Calculations on the (001) surface plane of silver iron oxide (space group C2/c) (thickness t = 9.9 Å) with r2SCAN yield a net magnetic moment μ of 1.15 μ_B/atom.

With TASK, we obtain for the (110) surface plane of MgMnRhPt (space group F4̄3m) (thickness t = 6.5 Å) a net magnetic moment μ of 1.17 μ_B/atom.